formula; symmetry; system; method; remark; conduction-band effective mass [m₀]; measured
HgSbSe2S; -; 2D slab; GGA-PBEsol; -; 0.20; -
K3NaTe2O6; P-3; -; r²SCAN; -; 1.19; -
ZnSnSe2; R3m; -; r²SCAN+D3(BJ); doubtful; 0.37; -
MgSn3O4; Amm2; -; LAK; -; 0.32; -
Bi2SeS2; Pm; 2D slab, 1 layer; PBEsol+D3(BJ); -; 0.14; -
Mg3Al3In2ScO12; Cm; -; LAK; -; 0.38; -
Al2Ga2InP5; Cm; -; GGA-PBE; -; 0.38; -
Mg2GeSiN4; P2_1; -; r²SCAN; -; 0.32; -
NbTaY3La3O14; P1; -; GGA-PBE; doubtful; 1.64; -
CdZn3Mg2O6; Cm; -; GGA-PBEsol; -; 0.21; -
ordered Sn0.125Ge0.25Si0.625; Cm; -; SCAN; doubtful; 0.28; -
ZnMg3Si2O8; P-3m1; -; GGA-PBEsol; -; 0.38; -
ordered Li2Se0.25S0.75; Pm-3m; -; WC; -; 0.36; -
AlSe; C2/m; -; PBEsol+D3(BJ); -; 0.42; -
Rb3CsBr2I2; I4mm; -; revPBE; -; 0.34; -
GeTiO3; R-3; sheet, 2 layers; GLLB-SC; -; 8.44; -
InAlGa2O6; Cm; -; PBEsol+D3(BJ); -; 0.25; -
WHfN2O2; C2/m; -; BLYP; -; 0.68; -
Mo3S4SeTe; Cm; 2D slab, 2 layers; PBE+D3(BJ); doubtful; 0.66; -
cadmium metastannate; C2/m; -; PBE+D3; -; 0.14; -
CdZnSe2O6; P2_1/c; -; PBE+D3; -; 0.66; -
Sn2KSiP3; Pmc2_1; -; GGA-PBE; -; 0.46; -
AlInO3; C2/m; -; GGA-PBE; -; 0.29; -
ordered In0.6Ga0.4P; I-4m2; -; r²SCAN+rVV10; -; 0.11; -
ordered CsI0.75Br0.25; Im-3m; -; GGA-PBE; -; 0.31; -
HfSSe; P2/m; -; r²SCAN+D3(BJ); -; 0.47; -
B2CS; -; sheet; r²SCAN+rVV10; -; 0.46; -
YCl3; C2/m; sheet, 2 layers; LDA; doubtful; 1.58; -
Sn4SrBa3O12; Im-3m; -; GGA-PBEsol; -; 0.16; -
δ-gallium(II) selenide; P6_3mc; -; GLLB-SC; -; 0.14; GaSe (phase not stated): electron mass 0.3 m_e (along c, direct-gap conduction band minimum)
Zn3GaAl2In3O12; Cm; -; GGA-PBE; -; 0.23; -
AlGaLu2O6; C2/m; -; r²SCAN; -; 0.38; -